First-principles data

CaPbScIn (F-43m)
functional: LDA (VWN)
D(E) averaged from about 0.2 eV below to about 0.2 eV above EF: 0.792 states/eV per atom
average vF: 4.815 10⁵ m/s